[DFT-r2SCAN] Ga at the Si site near the Si3N4-on-GaN polar-face interfaces, 5.6 Å into amorphous Si3N4 from interface 1 (Ga face, (0001), of GaN), site bonded to 4 N (remark: one site in one model; a metastable level in HSE06; the same calculation in HSE06 missed its lab check): 0/-1 trap level above the GaN valence band edge = 1.02 eV
[r2SCAN+rVV10] Ge4SeS3 in P-1, interstitial Ti, an ordered alloy (remark: the spin is unsure; a lower state may be missing; this charge state isn't settled): μ_Ti in the PAW sphere at defect charge state q = +3 = 0.77 μ_B, μ_Ti in the PAW sphere at defect charge state q = -1 = 0.70 μ_B, μ_Ti in the PAW sphere at defect charge state q = -2 = 1.16 μ_B
[optB86b-vdW on r2SCAN geometries] W2N in I41/amd, #141, iron in an interstitial position (remark: not checked against measurements; the host's order may not be its lowest; a lower, disordered structure isn't counted): dissolution energy of Fe, referenced to bulk Fe = 3.64 eV
[PBEsol on HSE06 geometries] alpha-Al2O3 in R-3c, #167, complex formed by substitutional chlorine on the oxygen site and substitutional hafnium on the aluminum site, charge +1, spin 1/2, about C1 symmetry, nucleus: Hf with 5 O at 2.00 to 2.22 Å and 1 Cl at 2.37 Å, part of the defect and with the most spin: net spin within the atom's Voronoi cell = 0.579 electrons
[LAK with a full core hole on r2SCAN geometries] amorphous InGaZnO4 (cooled at 270 K/ps), O atom (of a hydroxyl; neighbours Ga at 1.92 Å (which has 4 O), Zn at 2.17 Å (4 O), In at 2.19 Å (6 O); H at 0.989 Å; 0.99 Å from the defect) at interstitial H (charge +1; as a hydroxyl; nearest metals Ga at 2.4 Å, Zn at 2.6 Å, Ga at 2.6 Å, In at 2.7 Å and In at 2.7 Å) (remark: such values missed their lab check; a learned potential made the glass): oxygen K-edge absorption threshold shift ΔE relative to the same atom in the absence of the defect = 2.35 eV, shift of the intensity-weighted mean energy of the O K-edge absorption vs. the same atom with the defect absent = 1.02 eV
[r2SCAN+rVV10] otherwise clean GaSb(110), reaction PH2* → PH* + H* (decomposition of an adsorbed fragment; the group's H moves to a surface Sb atom that is three or more bonds from its site, and its P atom bonds to a surface Ga atom that is two bonds from its site) at two bonded surface atoms (Ga-PH2 and Sb-H), 1.58 nm² cell (remark: the surface rearranged as it relaxed): length of the newly formed H-Sb bond in the product = 1.70 Å, length of the newly formed P-Ga bond in the product = 2.33 Å
[r2SCAN+rVV10] Hf0.5Zr0.5O2 in the tetragonal P42/nmc phase with 9.38% lanthanum and 9.38% phosphorus substitution on the cation sublattice, zero pressure, one Hf13Zr13La3P3O64 SQS (remark: this method missed its lab check; the tetragonal cell is distorted, and is tetragonal only on average): orientationally averaged static dielectric constant, clamped cell = 32.5, minimum principal value of the static relative permittivity tensor at fixed strain = 26.7, intermediate principal static dielectric constant (strain-clamped) = 31.1, highest principal static k value at fixed strain = 39.8
[one-shot HSE06 on r2SCAN+rVV10 orbitals and geometries] unsupported ultrathin film of rutile-phase TiO2 (P42/mnm) consisting of 6 cation planes parallel to (100), 2×2 supercell (54 Å²), on top and bottom faces alike 1 sets each of 3 O replaced by 2 N (remark: not checked against measurements; one-shot gaps come out too wide in this compound; the k-mesh can miss a band edge): bulk-referenced EA on the higher-vacuum-level side of the slab = 4.27 eV, electron affinity E_vac − EC (bulk EC, lower of the two faces' vacuum levels) = 4.22 eV
[r2SCAN on r2SCAN+rVV10 geometries] clean Co(0001) surface, surface Co atom (bonded to 9 Co, and to W of the adsorbate; 0.2 Å below the adsorbate-free surface's top heavy atom) beside reacted WCl6 (split into Cl4W (on Co) and 2 × Cl (on Co)), adsorbed at a surface density of 1.19 × 10¹⁴ per cm² (remark: other products may be lower): Bader charge on Co in the ground state = -0.32 e, final-state Bader charge of Co, including the core-hole charge = -0.35 e, ground-state spin moment localized on Co = 1.22 μ_B, site-resolved Co spin moment after core-hole creation = 0.12 μ_B
[LAK on r2SCAN geometries] F-43m SiGe with [Zn_Ge] = 1.5×10²¹ cm⁻³ (6.25% of Ge sites), ordered alloy phase, periodic dopants in the neutral charge state, undoped r2SCAN lattice vectors, spin-orbit effects omitted (remark: the same calculation in HSE06 missed its lab check): m_opt (pristine host, rigid-band model, equal hole density) = 0.405 m_0, ħω_p (unscreened, undoped host in the RBA, equal hole density) = 3.16 eV
[HSE06 ΔSCF on r2SCAN geometries] amorphous indium gallium zinc oxide with an atomic ratio of In:Ga:Zn = 3:1:2, Zn atom (neighbours O at 1.88, 1.92 and 1.94 Å; H at 1.85 Å; nearest metal Ga at 2.88 Å; 1.85 Å from the defect) at an O vacancy holding one H (charge +1; as H on metal; the missing O was bonded to 1 In and 2 Zn; nearest metals Zn at 1.9 Å, Zn at 2.0 Å, In at 2.1 Å, In at 3.3 Å and Ga at 3.4 Å) (remark: not checked against measurements; a learned potential made the glass; without the cell's charged background, about 0.2 eV higher per unit of positive charge): core-electron binding energy shift ΔCEBE of Zn 2p from the Zn mean in the defect-free film = 0.42 eV
[optB88-vdW//rev-vdW-DF2] HCOO on the (10-15) surface of ruthenium precovered with 5.9 C2H5 species per nm², surface cell area 1.35 nm² (remark: the same calculation in rev-vdW-DF2 missed its lab check on clean surfaces; the layer rearranges into a higher form than its reference, and a lower one may exist; the layer has a lower arrangement that the search missed; the search may have missed a lower arrangement of the layer): E_f [H2O(g)/CH4(g)/H2(g) reference] = 0.90 eV, change in adsorption energy relative to the clean surface (positive = weaker binding) = 0.98 eV